We ran binary-encounter-Bethe (BEB) theory on Hartree-Fock orbitals with an ωB97M-V threshold on gaseous HfI3 (name: hafnium triiodide) (remark: not checked against measurements; Hartree-Fock's electronic state may differ from DFT's) and found that its peak electron-impact total ionization cross section (TICS) is 19.5 Å² and its electron impact energy at maximum σ$_{ion}$ is 55 eV.
We ran binary-encounter-Bethe (BEB) theory on Hartree-Fock orbitals with an ωB97M-V threshold on gaseous MgCl(OH) (name: chloro(hydroxo)magnesium) (remark: not checked against measurements) and found that its peak electron-impact total ionization cross section (TICS) is 7.75 Å² and its electron impact energy at maximum σ$_{ion}$ is 69 eV.
When gaseous InCl(OiPr) (name: chloro(isopropoxo)indium) is calculated with binary-encounter-Bethe (BEB) theory on Hartree-Fock orbitals with an ωB97M-V threshold (remark: not checked against measurements), the peak electron-impact total ionization cross section (TICS) is 16.1 Å² and the electron impact energy at maximum σ$_{ion}$ is 78 eV.
We ran binary-encounter-Bethe (BEB) theory on Hartree-Fock orbitals with an ωB97M-V threshold on gaseous InH2Et (name: ethyldihydridoindium) (remark: not checked against measurements) and found that its peak electron-impact total ionization cross section (TICS) is 10.6 Å² and its electron impact energy at maximum σ$_{ion}$ is 72 eV.
When gaseous WCl2(NH2) (name: amidodichlorotungsten) is calculated with binary-encounter-Bethe (BEB) theory on Hartree-Fock orbitals with an ωB97M-V threshold (remark: not checked against measurements; Hartree-Fock's electronic state may differ from DFT's), the peak electron-impact total ionization cross section (TICS) is 13.5 Å² and the electron impact energy at maximum σ$_{ion}$ is 72 eV.
When gaseous BCl(PH3) (name: chloro(phosphine)boron) is calculated with binary-encounter-Bethe (BEB) theory on Hartree-Fock orbitals with an ωB97M-V threshold (remark: not checked against measurements; a ground state's spin is unsure), the peak electron-impact total ionization cross section (TICS) is 10.1 Å² and the electron impact energy at maximum σ$_{ion}$ is 63 eV.
When gaseous Co(C2Me2)(CO)(NO) (name: (2-butyne)(carbonyl)(nitrosyl)cobalt) is calculated with binary-encounter-Bethe (BEB) theory on Hartree-Fock orbitals with an ωB97M-V threshold (remark: not checked against measurements; its ionization threshold is unsure; Hartree-Fock's electronic state may differ from DFT's; spin-contaminated), the peak electron-impact total ionization cross section (TICS) is 16.7 Å² and the electron impact energy at maximum σ$_{ion}$ is 91 eV.
When gaseous Ir(EtCp)(C2H4) (name: (ethylcyclopentadienyl)(ethylene)iridium) is calculated with binary-encounter-Bethe (BEB) theory on Hartree-Fock orbitals with an ωB97M-V threshold (remark: not checked against measurements; Hartree-Fock's electronic state may differ from DFT's), the peak electron-impact total ionization cross section (TICS) is 27.6 Å² and the electron impact energy at maximum σ$_{ion}$ is 74 eV.
When gaseous ZnCl2(OMe2) (name: dichloro(dimethyl ether)zinc) is calculated with binary-encounter-Bethe (BEB) theory on Hartree-Fock orbitals with an ωB97M-V threshold (remark: not checked against measurements), the peak electron-impact total ionization cross section (TICS) is 15.7 Å² and the electron impact energy at maximum σ$_{ion}$ is 78 eV.
When gaseous BFI2 (name: fluorodiiodoborane) is calculated with binary-encounter-Bethe (BEB) theory on Hartree-Fock orbitals with an ωB97M-V threshold (remark: not checked against measurements), the peak electron-impact total ionization cross section (TICS) is 12.2 Å² and the electron impact energy at maximum σ$_{ion}$ is 62 eV.
When gaseous Ir(C2H4)2 (name: bis(ethylene)iridium) is calculated with binary-encounter-Bethe (BEB) theory on Hartree-Fock orbitals with an ωB97M-V threshold (remark: not checked against measurements; Hartree-Fock's electronic state may differ from DFT's), the peak electron-impact total ionization cross section (TICS) is 17.2 Å² and the electron impact energy at maximum σ$_{ion}$ is 72 eV.
When gaseous WH3 (name: tungsten trihydride) is calculated with binary-encounter-Bethe (BEB) theory on Hartree-Fock orbitals with an ωB97M-V threshold (remark: not checked against measurements; Hartree-Fock's electronic state may differ from DFT's), the peak electron-impact total ionization cross section (TICS) is 7.04 Å² and the electron impact energy at maximum σ$_{ion}$ is 62 eV.
When gaseous SeOCl (name: chlorooxoselenium) is calculated with binary-encounter-Bethe (BEB) theory on Hartree-Fock orbitals with an ωB97M-V threshold (remark: not checked against measurements), the peak electron-impact total ionization cross section (TICS) is 7.65 Å² and the electron impact energy at maximum σ$_{ion}$ is 76 eV.
We ran binary-encounter-Bethe (BEB) theory on Hartree-Fock orbitals with an ωB97M-V threshold on gaseous ZrCpMe (name: (cyclopentadienyl)(methyl)zirconium) (remark: not checked against measurements; Hartree-Fock's electronic state may differ from DFT's) and found that its peak electron-impact total ionization cross section (TICS) is 19.7 Å² and its electron impact energy at maximum σ$_{ion}$ is 68 eV.
We ran binary-encounter-Bethe (BEB) theory on Hartree-Fock orbitals with an ωB97M-V threshold on gaseous GaBr3 (name: gallium tribromide) (remark: not checked against measurements) and found that its peak electron-impact total ionization cross section (TICS) is 13.8 Å² and its electron impact energy at maximum σ$_{ion}$ is 65 eV.
When gaseous Ru(OMe) (name: methoxoruthenium) is calculated with binary-encounter-Bethe (BEB) theory on Hartree-Fock orbitals with an ωB97M-V threshold (remark: not checked against measurements; Hartree-Fock's electronic state may differ from DFT's), the peak electron-impact total ionization cross section (TICS) is 11.0 Å² and the electron impact energy at maximum σ$_{ion}$ is 78 eV.
When gaseous SH(NMe2) (name: (dimethylamido)hydridosulfur) is calculated with binary-encounter-Bethe (BEB) theory on Hartree-Fock orbitals with an ωB97M-V threshold (remark: not checked against measurements), the peak electron-impact total ionization cross section (TICS) is 11.5 Å² and the electron impact energy at maximum σ$_{ion}$ is 72 eV.
We ran binary-encounter-Bethe (BEB) theory on Hartree-Fock orbitals with an ωB97M-V threshold on gaseous GaMeBr2 (name: dibromo(methyl)gallium) (remark: not checked against measurements) and found that its peak electron-impact total ionization cross section (TICS) is 13.6 Å² and its electron impact energy at maximum σ$_{ion}$ is 66 eV.
We ran binary-encounter-Bethe (BEB) theory on Hartree-Fock orbitals with an ωB97M-V threshold on gaseous Si3Cl8 (name: octachlorotrisilane) and found that its peak electron-impact total ionization cross section (TICS) is 30.4 Å².
We ran binary-encounter-Bethe (BEB) theory on Hartree-Fock orbitals with an ωB97M-V threshold on gaseous Ir(hfac)(CO)2 (name: dicarbonyl(hexafluoroacetylacetonato)iridium) (remark: not checked against measurements; Hartree-Fock's electronic state may differ from DFT's) and found that its peak electron-impact total ionization cross section (TICS) is 24.6 Å² and its electron impact energy at maximum σ$_{ion}$ is 104 eV.
When gaseous ZnHEt (name: ethylhydridozinc) is calculated with binary-encounter-Bethe (BEB) theory on Hartree-Fock orbitals with an ωB97M-V threshold (remark: not checked against measurements), the peak electron-impact total ionization cross section (TICS) is 9.00 Å² and the electron impact energy at maximum σ$_{ion}$ is 75 eV.
When gaseous InMe2(PH3) (name: dimethyl(phosphine)indium) is calculated with binary-encounter-Bethe (BEB) theory on Hartree-Fock orbitals with an ωB97M-V threshold (remark: not checked against measurements), the peak electron-impact total ionization cross section (TICS) is 15.6 Å² and the electron impact energy at maximum σ$_{ion}$ is 66 eV.
When gaseous PhNMe2 (name: N,N-dimethylaniline) is calculated with binary-encounter-Bethe (BEB) theory on Hartree-Fock orbitals with an ωB97M-V threshold, the peak electron-impact total ionization cross section (TICS) is 20.3 Å².
We ran binary-encounter-Bethe (BEB) theory on Hartree-Fock orbitals with an ωB97M-V threshold on gaseous CH2=CHCN (name: acrylonitrile) and found that its peak electron-impact total ionization cross section (TICS) is 7.29 Å².
When gaseous MoCl3I (name: trichloroiodomolybdenum) is calculated with binary-encounter-Bethe (BEB) theory on Hartree-Fock orbitals with an ωB97M-V threshold (remark: not checked against measurements; its ionization threshold is unsure; Hartree-Fock's electronic state may differ from DFT's), the peak electron-impact total ionization cross section (TICS) is 17.7 Å² and the electron impact energy at maximum σ$_{ion}$ is 68 eV.
We ran binary-encounter-Bethe (BEB) theory on Hartree-Fock orbitals with an ωB97M-V threshold on gaseous CHClBr (name: bromochloromethyl radical) (remark: not checked against measurements) and found that its peak electron-impact total ionization cross section (TICS) is 9.16 Å² and its electron impact energy at maximum σ$_{ion}$ is 68 eV.
We ran binary-encounter-Bethe (BEB) theory on Hartree-Fock orbitals with an ωB97M-V threshold on gaseous GeF(OH)2 (name: fluorodihydroxogermanium) (remark: not checked against measurements) and found that its peak electron-impact total ionization cross section (TICS) is 6.95 Å² and its electron impact energy at maximum σ$_{ion}$ is 96 eV.
We ran binary-encounter-Bethe (BEB) theory on Hartree-Fock orbitals with an ωB97M-V threshold on gaseous InMeCl2 (name: dichloro(methyl)indium) (remark: not checked against measurements) and found that its peak electron-impact total ionization cross section (TICS) is 12.7 Å² and its electron impact energy at maximum σ$_{ion}$ is 74 eV.
When gaseous Hf(OMe)4(CO) (name: carbonyltetramethoxohafnium) is calculated with binary-encounter-Bethe (BEB) theory on Hartree-Fock orbitals with an ωB97M-V threshold (remark: not checked against measurements; Hartree-Fock's electronic state may differ from DFT's), the peak electron-impact total ionization cross section (TICS) is 24.0 Å² and the electron impact energy at maximum σ$_{ion}$ is 86 eV.
We ran binary-encounter-Bethe (BEB) theory on Hartree-Fock orbitals with an ωB97M-V threshold on gaseous Nb(NtBu)H2 (name: (tert-butylimido)dihydridoniobium) (remark: not checked against measurements; Hartree-Fock's electronic state may differ from DFT's) and found that its peak electron-impact total ionization cross section (TICS) is 18.6 Å² and its electron impact energy at maximum σ$_{ion}$ is 72 eV.
When gaseous SiMe3(NH2) (name: aminotrimethylsilane) is calculated with binary-encounter-Bethe (BEB) theory on Hartree-Fock orbitals with an ωB97M-V threshold (remark: not checked against measurements), the peak electron-impact total ionization cross section (TICS) is 14.5 Å² and the electron impact energy at maximum σ$_{ion}$ is 72 eV.
When gaseous GeH(OH)3 (name: trihydroxygermane) is calculated with binary-encounter-Bethe (BEB) theory on Hartree-Fock orbitals with an ωB97M-V threshold (remark: not checked against measurements), the peak electron-impact total ionization cross section (TICS) is 8.15 Å² and the electron impact energy at maximum σ$_{ion}$ is 91 eV.